Simulation summary

With DFT (PBEsol), we obtain for the (001) facet of Sc5GeS4 in I4/m (10.4 Å thick film) a calculated band gap of 0.00 eV. Calculations on the (110) surface of MoNi2Al in P4/mmm (7.6 Å film) with DFT (LDA) yield a calculated band gap of 0.00 eV. With hybrid DFT (HSE06), we obtain for the (100) surface of Zn2Ge3O8 in C2/m (4.8 Å film) a calculated band gap of 4.65 eV. Calculations on FeRu3Ga2 in Amm2 with hybrid DFT (HSE06) yield a calculated band gap of 0.00 eV. With hybrid DFT (HSE06), we obtain for the (11-20) facet of Pb2SnSTe2 in P3m1 (6.6 Å thick film) a calculated band gap of 0.99 eV. Calculations on the (010) facet of BaScAuS3 in P21/m (7.8 Å thick film) with hybrid DFT (HSE06) yield a calculated band gap of 2.92 eV. Calculations on the (100) facet of ZrTaN3 in Pnma (11.4 Å thick film) with r2SCAN+D3(BJ)-ATM yield a calculated band gap of 0.60 eV. With DFT (r2SCAN), we obtain for the (100) surface of CaAg4Zn2 in I4/mmm (10.4 Å film) a calculated band gap of 0.00 eV.